First-principles data

1. amorphous Ga2O3, O atom (bonded to 3 Ga at 1.87 to 1.96 Å), quenched structure 5, no defects: r²SCAN with semicore states (remark: such values missed their lab check; a learned potential made the glass) quadrupole coupling C_Q of ¹⁷O 5.24 MHz
2. amorphous In-Ga mixed oxide with a molar In-to-Ga ratio of 1:2, O atom (bonded to 1 In and 2 Ga; 1.86 Å from the defect) at interstitial H (charge -1; as a hydroxyl; nearest metals Ga at 2.4 Å, Ga at 2.5 Å, Ga at 2.7 Å, Ga at 2.8 Å and In at 3.2 Å): r²SCAN (remark: such values missed their lab check; a learned potential made the glass; it may ionize in a larger cell; metals trap two of the electrons, and in HSE06 such forms are almost never as stable as charge +1) quadrupole coupling C_Q of ¹⁷O -5.35 MHz, field-gradient asymmetry η 0.37
3. hexagonal lanthanum sesquioxide, V_O-Al_La, charge -2, spin 1, on the O site with 4 La at a mean 2.39 Å, about C1 symmetry, nucleus: La with 7 O at 2.31 to 2.75 Å, 8.73 Å from the atom with the most spin: DD-PBE0 on HSE06 geometries (remark: the ground state is unsure; probably depends on the cell's size) net spin on the atom (in its Voronoi cell) 0.007 electrons
4. TiSi2 [Fddd], off-center S on Ti's site, with a the shortest axis and c the longest: LAK + defect scattering theory (remark: not checked against measurements; only metastable, as the same atoms are lower as a pair) residual resistivity in the dilute limit (averaged over directions) 27.1 μΩ cm per at.%
5. hydroxylated monoclinic HfO2(001), with 7.6 bridging OH per nm², surface Hf atom (bonded to 6 O, and to O of the adsorbate; 1.1 Å below the adsorbate-free surface's top heavy atom) beside intact adsorbed H2O2, coverage 0.95 per nm²: HSE06 ΔSCF on r²SCAN+rVV10 geometries (remark: its lab check passed, but had no case like this; its calibration, in a metal, may not carry over; less sure for a transition metal in a compound) core-level Hf 4f7/2 binding energy (from the vacuum level of the adsorbate-free surface, calibrated to one measured line) 21.40 eV
6. wurtzite GaN [P63mc], Ge on Ga's site next to Sc on Ga's site, charge +1: r²SCAN Bader charge of N (one atom 1.1 Å from the defect's centre) -1.67 e, Bader charge of N (mean over 2 atoms 2.5 Å from the defect's centre) -1.61 e, Bader charge of N (mean over 2 atoms 2.6 Å from the defect's centre) -1.66 e, Bader charge of Ga (mean over 4 atoms 2.8 Å from the defect's centre) 1.61 e, Bader charge of N (one atom 3.3 Å from the defect's centre) -1.61 e, Bader charge of N (mean over 2 atoms 3.5 Å from the defect's centre) -1.64 e
7. clean ZrN(100) surface, ordered monolayer of the phosphonic acid C4H11O3P (R-PO(OH)2 → RPO3H* + ½ H2, R = butyl): optB88-vdW on rev-vdW-DF2 geometries (remark: this kind of calculation missed its lab check) packing density with the lowest energy per molecule (out of 3.18, 3.82 and 4.77) 4.77 molecules/nm²
8. amorphous mixed oxide of indium, gallium and zinc in the atomic proportions 1:2:1, O atom (neighbours Ga at 1.82 Å (which has 4 O), Ga at 1.89 Å (4 O), Ga at 2.23 Å (5 O); 3.09 Å from the defect) at an O vacancy holding one H (charge -1; as H on metal; the missing O was bonded to 1 In and 2 Zn; nearest metals Zn at 1.7 Å, Zn at 1.9 Å, In at 2.3 Å, Ga at 3.3 Å and Ga at 3.7 Å): HSE06 on r²SCAN geometries (remark: such values missed their lab check; a learned potential made the glass; metals trap two of the electrons, and in HSE06 such forms are almost never as stable as charge +1) quadrupole coupling C_Q of ¹⁷O 4.52 MHz, field-gradient asymmetry η 0.67
9. the gas-phase protolysis NiCp(NO) + CH3OH → Ni(CH3O)(NO) + CpH: ωB97M-V//ωB97X-D3(BJ) (remark: spin-contaminated) Eckart tunneling factor at the highest transition state (100 °C) 1, Eckart tunneling factor at the highest transition state (200 °C) 1, Eckart tunneling factor at the highest transition state (300 °C) 1, Eckart tunneling factor at the highest transition state (400 °C) 1
10. transfer of one H atom from adsorbed cyclo[CH2CH2CHCHCH] to the Si-terminated (110) face of Mo5Si3 to leave adsorbed CpH: RPBE//rev-vdW-DF2 activation barrier from the adsorbed reactant 0.69 eV
11. carbon [#227], Al_C-Al_C, energetically preferred configuration in each charge state: HSE06 transition level above the valence band top at a hydrostatic volume change of -1.5% (+1/0) 0.549 eV, transition level above the valence band top at a hydrostatic volume change of +1.5% (+1/0) 0.521 eV, transition level above the valence band top at -2% biaxial strain in the (001) plane in the most favourable orientation (+1/0) 0.531 eV, transition level above the valence band top at +2% biaxial strain in the (001) plane in the most favourable orientation (+1/0) 0.328 eV, transition level above the valence band top at -1% strain under uniaxial stress along [110] in the most favourable orientation (+1/0) 0.474 eV, transition level above the valence band top at +1% strain under uniaxial stress along [110] in the most favourable orientation (+1/0) 0.492 eV
12. amorphous Ga-Zn mixed oxide with a molar Ga-to-Zn ratio of 1:1, Ga atom (bonded to 4 O; 3.79 Å from the defect) at an O vacancy holding two H (charge +2; as one H on metal and a hydroxyl; the missing O was bonded to 2 Ga and 1 Zn; nearest metals Ga at 1.9 Å, Ga at 1.9 Å, Ga at 3.5 Å, Zn at 3.8 Å and Ga at 3.8 Å): r²SCAN (remark: such values missed their lab check; a learned potential made the glass; includes a lasting rearrangement of the glass) quadrupole coupling C_Q of ⁷¹Ga -14.5 MHz, field-gradient asymmetry η 0.68
13. the reaction Ru(dmbd)(CO)3* → Ru(CO)3* + dmbd* on Ru(0001) precovered with 7.5 CO per nm², 1.59 nm² cell, dmbd: 2,3-dimethylbutadiene: harmonic transition-state theory on RPBE//rev-vdW-DF2 (remark: DFT didn't follow the whole path; an earlier saddle may be higher; may be too fast, as any rise to the separated fragments isn't counted) log10 of the reaction probability per collision from the gas (300 °C, if the layer doesn't block it) -47.7
14. amorphous In-Zn mixed oxide with a molar In-to-Zn ratio of 1:3, Zn atom (bonded to 3 O; to 4 O without the defect; 2.46 Å from the defect) at an O vacancy holding one H (charge +1; as H on metal; the missing O was bonded to 1 In and 3 Zn; nearest metals Zn at 1.7 Å, Zn at 2.2 Å, In at 2.2 Å, Zn at 2.5 Å and Zn at 3.2 Å): HSE06 on r²SCAN geometries (remark: such values missed their lab check; a learned potential made the glass) quadrupole coupling C_Q of ⁶⁷Zn 51.5 MHz
15. clean β-Si3N4(0001) surface, band of the torsion of CH3 bonded to N (mixed with the skeletal bend at Si bonded to three C and N; one mode per cell) at the reacting site after the step SiMe3(NMe2) → SiMe3* + NMe2*, lateral cell size 1.5 nm²: r²SCAN+rVV10 (remark: such values missed their lab check in r2SCAN+rVV10; the product may have lower forms; less sure, as it couples to atoms that were held) harmonic wavenumber 363 cm-1
16. InP (F-43m) with Al replacing 1.56% of the In atoms (3.1×10²⁰ cm⁻³), periodic doping, neutral charge state, lattice vectors held at pristine r2SCAN+rVV10 values, SOC off: TASK on r²SCAN geometries (remark: not checked against measurements) number of free carriers per dopant in the host's bands 0.00
17. clean Ir(111) surface, Cl atom (in Cl2MoO; bonded to Mo, and to Ir of the surface) of the adsorbed product of the step MoO2Cl2 → MoOCl2* + O*, θ = 0.98 nm⁻²: r²SCAN+rVV10 (remark: the product may have lower forms) bond length Cl-Mo 2.34 Å, bond length Cl-Ir (to the surface) 2.50 Å, height above the adsorbate-free surface's top heavy atom 2.6 Å
18. elemental silicon, Te_Si-Sn_Si, charge +1, spin 1/2, about C3v symmetry, nucleus: Si with 4 Si at 2.35 to 2.36 Å, 5.74 Å from the atom with the most spin, mean of 3 alike: PBEsol on HSE06 geometries (remark: probably depends on the cell's size; the isotropic part lacks core polarization) isotropic ²⁹Si hyperfine coupling a -19.1 MHz, axial ²⁹Si hyperfine coupling b (A∥ = a + 2b) -0.23 MHz
19. wurtzite AlN [P63mc], C on N's site next to Y on Al's site, in its lowest form at each charge: HSE06 (remark: the pair may not be bound; not checked against measurements) transition level above the valence band top at a hydrostatic volume change of -1.5% (0/-1) 2.475 eV, transition level above the valence band top at a hydrostatic volume change of +1.5% (0/-1) 2.446 eV, transition level above the valence band top at -2% biaxial strain in the (001) plane (0/-1) 2.737 eV, transition level above the valence band top at +2% biaxial strain in the (001) plane (0/-1) 2.201 eV, transition level above the valence band top at -1% strain under uniaxial stress along [100] in the most favourable orientation (0/-1) 2.512 eV, transition level above the valence band top at +1% strain under uniaxial stress along [100] in the most favourable orientation (0/-1) 2.412 eV
20. CH3CHOH adsorbed on Mo(110) precovered with 1.1 PhMe per nm², simulation cell of 1.75 nm² in the surface plane: rev-vdW-DF2 net Bader charge on the adsorbate -0.54 e, work function change on adsorption -0.21 eV, highest harmonic wavenumber of the adsorbate 3467 cm-1
21. Ti2AlN [P63/mmc], Ge migration by the vacancy mechanism, on Al's site, paired with a vacancy of Al: r²SCAN Bader charge of Ge (in the lowest state) -1.52 e, magnetic moment of Ge (in the lowest state) 0.01 μB, relaxation volume (in the lowest state) -2.7 Å³, shortest Ge-Ti distance (in the lowest state) 2.74 Å, shortest Ge-Al distance (in the lowest state) 2.96 Å
22. Zn2SnO4 (P4122) with 12.5% of the Sn sites occupied by W (1.5×10²¹ cm⁻³), periodic neutral impurities, r2SCAN lattice of the undoped host, spin-orbit coupling neglected: r²SCAN (remark: not checked against measurements; dopant states pin the Fermi level, so the carrier count is an estimate) shift of the valence band edge on doping (aligned at the host's cores) -0.032 eV, spectral weight kept by the valence band edge 98 %, share of the valence band edge on W 0.2 %, spin splitting of the valence band edge (minority minus majority) 0.013 eV, shift of the conduction band edge on doping (aligned at the host's cores) 0.107 eV, spectral weight kept by the conduction band edge 92 %
23. initially bare Ag(111), after adsorbing 1.2 S per nm², reaction H2S(g) → S(surface) + H2(g), 0.86 nm² cell: r²SCAN+rVV10 (remark: this method missed its lab check) mean reaction energy (from zero up to this coverage) -0.69 eV
24. tetragonal (P42/nmc) ZrO2 with Y on 12.5% of the cation sites, Si on 6.25% of the cation sites and compensating vacancies on 3.12% of the O sites, stress-free, one quasi-random Zr26Y4Si2O62 cell: r²SCAN (remark: not checked against measurements; the tetragonal cell is distorted, and is tetragonal only on average; the atoms moved further after the cell was relaxed, which leaves some stress) shortest edge of the pseudocubic cell 5.121 Å, middle edge of the pseudocubic cell 5.156 Å, longest edge of the pseudocubic cell 5.163 Å
25. inward migration of N at the TaSi2(10-12) surface with Si termination, adsorbed nitrogen at 9.8 atoms per nm² (10 per cell), only the most loosely bound atom leaving the adlayer, from its most favorable surface site to its most favorable site at most 2.15 Å below the surface: rev-vdW-DF2 (remark: not checked against measurements; the layer reconstructs the surface, and other reconstructions may be lower; the saddle leads to a state with a displaced host atom) rate prefactor (300 °C) 7.3e+12 s⁻¹
26. a-TiSi2O6, reaction Si-O + NH3 → Si-NH2 + H-O of one molecule with one Si-O bond, at one 1.64 Å bond of the attacked SiO4 unit, selected for low transition-state energy, the leaving O bridging 1 Si and 1 Ti at an angle of 140°: transition-state theory on r²SCAN+rVV10 (remark: not checked against measurements; a learned potential made the glass; other bonds change too; the search is unsure in glasses with a metal; rough, as the saddle's unstable mode wasn't resolved; no tunnelling or back reaction) log10 of the rate per bond in s⁻¹ (in equilibrium with the gas at 1 bar, 400 °C) 4.2, log10 of the rate per bond in s⁻¹ (in equilibrium with the gas at 1 bar, 900 °C) 4.9
27. hafnium zirconate [#7], point defect N_O, 2Hf+2Zr-coordinated O site (mean 2.19 Å), net spin polarization 0 μB in the +7 charge state and 1 μB in the +6 charge state, +6 state taken in its metastable configuration: HSE06 + one-dimensional multiphonon theory (remark: it has rearranged away from the named sites; one charge is never the lowest (negative U); an unsure charge correction; a lower structure may be missing; from an extrapolated curve; near or past the s-wave limit, so it only shows fast capture; such values missed their lab check badly, and real capture can be far faster) direct multiphonon capture cross-section at 300 K (electron capture at charge +7) 1.5e-14 cm², direct multiphonon capture cross-section at 150 K (electron capture at charge +7) 1.2e-14 cm², direct multiphonon capture cross-section at 450 K (electron capture at charge +7) 2.4e-14 cm², direct multiphonon capture coefficient at 300 K (electron capture at charge +7) 1.3e-07 cm³/s, activation energy of the capture cross-section near 300 K (electron capture at charge +7) 0.02 eV
28. zinc-blende InP [F-43m], N on P's site next to interstitial H, charge 0, spin 1/2, about C3v symmetry, nucleus: In with 4 P at 2.55 to 2.56 Å, 4.07 Å from the atom with the most spin, mean of 3 alike: PBEsol on HSE06 geometries net spin on the atom (in its Voronoi cell) 0.019 electrons
29. Pd substituting on the Al site at the (211) twin interface in the θ phase CuAl2, one segregated atom for every 0.74 nm² of boundary: PBEsol (remark: not checked against measurements) Rice-Wang change in the work of separation per solute atom (negative if embrittling) (solute left where the cleavage finds it) 0.58 eV
30. zircon-type hafnium(IV) silicate, N_O-N_O, charge -1, spin 1/2, about C1 symmetry, nucleus: O with 1 Si at 1.62 Å and 2 Hf at 2.18 to 2.23 Å, 2.85 Å from the atom with the most spin: DD-PBE0 on HSE06 geometries (remark: this charge is never the stable one; the sign means little, as η is near 1) quadrupole coupling eQVzz/h of ¹⁷O 2.69 MHz
31. amorphous Ga-Zn mixed oxide with a molar Ga-to-Zn ratio of 5:1, Ga atom (bonded to 5 O; to 4 O without the defect; 3.37 Å from the defect) at interstitial H (charge -1; as a hydroxyl; nearest metals Ga at 2.5 Å, Ga at 2.5 Å, Ga at 2.5 Å, Zn at 2.6 Å and Ga at 3.2 Å): r²SCAN (remark: such values missed their lab check; a learned potential made the glass; metals trap two of the electrons) quadrupole coupling C_Q of ⁷¹Ga -21.0 MHz, field-gradient asymmetry η 0.64
32. interstitially incorporated W in amorphous Si4O5N2, q = +1, midgap Fermi level, mean over the most stable site in each supercell: r²SCAN+rVV10 on r²SCAN geometries (remark: not checked against measurements; a learned potential made the glass) solution energy (against bulk W) 4.54 eV, solution energy (against a free W atom) -3.81 eV